Simulation summary

Calculations on an O atom (bonded to C, and to 2 Hf of the surface) of intact adsorbed Cr(CO)6 on HfO2(-111) (monoclinic, hydroxylated, 2.3 terminal OH nm⁻² + 2.3 bridging OH nm⁻²) (areal coverage of 0.76 per square nanometer) with PBEsol ΔSCF on r2SCAN+rVV10 geometries (remark: its lab check passed, but had no case like this; a bond of the surface opens; less sure, as electrons probably drifted into a level that the hole pulls down) yield a BE(O 1s) relative to E_vac of the surface prior to adsorption (single-line experimental calibration) of 536.86 eV and a ΔBE(O 1s) vs. the substrate peak of 1.52 eV.

With r2SCAN ΔSCF on r2SCAN+rVV10 geometries, we obtain for an O atom (in C10H10O3Y; bonded to O and C; one of 2 alike) of the adsorbed product of the step O-Y(C5H5)2* + O3 → O-Y(C5H5)(C5H5O3)* (earlier: YCp3 binds at O-H and loses Cp as CpH) on α-cristobalite SiO2(101) surface with 4.9 single silanol groups per nm² (areal coverage of 0.61 per square nanometer) (remark: its lab check passed, but had no case like this; the product may have lower forms; less sure, as electrons probably drifted into a level that the hole pulls down) a BE(O 1s) relative to E_vac of the surface prior to adsorption (single-line experimental calibration) of 538.80 eV, a ΔBE(O 1s) vs. the substrate peak of 0.83 eV and an O 1s XPS shift due to final-state effects, measured from the substrate's own peak of -0.63 eV.

With r2SCAN ΔSCF on r2SCAN+rVV10 geometries, we obtain for a surface O atom (bonded to 2 H and La; donating 2 H bonds to O; 0.5 Å above the adsorbate-free surface's top heavy atom) beside reacted acetylacetone (enol) (split into C5H7O2 (on La) and H (on O)) on hydroxyl-covered hexagonal La2O3(0001) bearing 10.0 OH groups per square nanometer (areal coverage of 0.83 per square nanometer) (remark: its lab check passed, but had no case like this; one of several forms of this termination; the surface is metastable, as it has a lower form; other products may be lower; a little less sure, as it converged slowly) a BE(O 1s) relative to E_vac of the surface prior to adsorption (single-line experimental calibration) of 536.41 eV.

Calculations on a surface O atom (bonded to 2 Al, and to Al of the adsorbate; accepting an H bond from O; level with the adsorbate-free surface's top heavy atom) beside the adsorbed product of the step O-AlMe(OiPr)* + O3 → O-AlMe(OCMe2-OOOH)* (earlier: AlMe2(OiPr) monomer binds at O-H and loses Me as CH4) on hydroxylated α-Al2O3(0001), with 15.3 bridging OH per nm² (coverage 0.73 per nm²) with HSE06 ΔSCF on r2SCAN+rVV10 geometries (remark: its lab check passed, but had no case like this; the product may have lower forms) yield a BE(O 1s) relative to E_vac of the surface prior to adsorption (single-line experimental calibration) of 533.86 eV and a ΔBE(O 1s) vs. the substrate peak of -0.30 eV.

With r2SCAN ΔSCF on r2SCAN+rVV10 geometries, we obtain for an O atom (in C6H14O3V; bonded to V) of the adsorbed product of the step Si-H* + VO(OiPr)3 → Si-VO(OiPr)2* + iPrOH on H-terminated Si(100)-(2×1) (one H per dimer atom) (areal coverage of 0.85 per square nanometer) (remark: its lab check passed, but had no case like this; the product may have lower forms; less sure, as electrons probably drifted into a level that the hole pulls down) a BE(O 1s) relative to E_vac of the surface prior to adsorption (single-line experimental calibration) of 535.11 eV.

Calculations on an O atom (in C4H10AlO; bonded to C and Al, and to Zn of the surface) of the adsorbed product of the step O-H* + AlMe2(OiPr) → O-AlMe(OiPr)* + CH4 on hydroxylated wurtzite ZnO(0001) (5.6 bridging OH/nm²) (areal coverage of 0.92 per square nanometer) with PBEsol ΔSCF on r2SCAN+rVV10 geometries (remark: its lab check passed, but had no case like this; the slab has an unscreened polarization field; the slab's own field lowers the top's lines by roughly 0.2 eV against the substrate's; the product may have lower forms) yield a BE(O 1s) relative to E_vac of the surface prior to adsorption (single-line experimental calibration) of 534.87 eV and a ΔBE(O 1s) vs. the substrate peak of 1.34 eV.

Calculations on a surface O atom (bonded to H, and to C of the adsorbate; accepting an H bond from O, donating an H bond to O; 1.3 Å above the adsorbate-free surface's top heavy atom) beside reacted MeCHO (turned into C2H5O2 (with OH from the slab, on Ti)) on surface-hydroxylated anatase TiO2(001) (4.7 OH_t/nm²) (areal coverage of 0.78 per square nanometer) with r2SCAN ΔSCF on r2SCAN+rVV10 geometries (remark: the real surface's full reconstruction is left out; other products may be lower) yield a BE(O 1s) relative to E_vac of the surface prior to adsorption (single-line experimental calibration) of 538.01 eV, a ΔBE(O 1s) vs. the substrate peak of 2.36 eV, an O 1s initial-state shift vs. the substrate line of 0.36 eV and an O 1s XPS shift due to final-state effects, measured from the substrate's own peak of 2.00 eV.

With r2SCAN ΔSCF on r2SCAN+rVV10 geometries, we obtain for an O atom (bonded to C; one of 3 alike) of intact adsorbed dicobalt hexacarbonyl tert-butylacetylene on pristine (-111) facet of m-ZrO2 (areal coverage of 0.75 per square nanometer) (remark: its lab check passed, but had no case like this; at best metastable, as a reacted form is lower; less sure, as electrons probably drifted into a level that the hole pulls down) a BE(O 1s) relative to E_vac of the surface prior to adsorption (single-line experimental calibration) of 538.12 eV, a ΔBE(O 1s) vs. the substrate peak of 2.97 eV and an O 1s XPS shift due to final-state effects, measured from the substrate's own peak of 0.80 eV.

With r2SCAN ΔSCF on r2SCAN+rVV10 geometries, we obtain for a surface O atom (bonded to Ga, and to Hf of the adsorbate; 0.1 Å below the adsorbate-free surface's top heavy atom) beside reacted HfCp(NMe2)3 (turned into C11H25HfN3 (with H2 from the slab, on O)) on hydroxylated β-Ga2O3(010), with 5.8 terminal OH and 5.8 bridging OH per nm² (coverage 0.73 per nm²) (remark: its lab check passed, but had no case like this; other products may be lower) a BE(O 1s) relative to E_vac of the surface prior to adsorption (single-line experimental calibration) of 535.07 eV, a ΔBE(O 1s) vs. the substrate peak of -0.67 eV, an O 1s initial-state shift vs. the substrate line of -0.42 eV and an O 1s XPS shift due to final-state effects, measured from the substrate's own peak of -0.25 eV.

With PBEsol ΔSCF on r2SCAN+rVV10 geometries, we obtain for an O atom (bonded to H and C, and to Pt of the surface) of intact adsorbed MeOH on clean Pt(111) (areal coverage of 0.94 per square nanometer) an EB(O 1s) (EF = 0, calibrated to one experimental line) of 532.53 eV.

Calculations on a surface O atom (bonded to H and Ga, and to Zn of the adsorbate; donating an H bond to O; level with the adsorbate-free surface's top heavy atom) beside intact adsorbed ZnEt2 on amorphous InGaZnO4 with 6.9 OH per nm² (coverage 0.43 per nm²) with r2SCAN ΔSCF on r2SCAN+rVV10 geometries (remark: its lab check passed, but had no case like this; one small patch, and a learned potential made the glass; the surface is metastable, as it has a lower form) yield a BE(O 1s) relative to E_vac of the surface prior to adsorption (single-line experimental calibration) of 536.72 eV, a ΔBE(O 1s) vs. the substrate peak of 2.17 eV, an O 1s initial-state shift vs. the substrate line of 0.85 eV and an O 1s XPS shift due to final-state effects, measured from the substrate's own peak of 1.32 eV.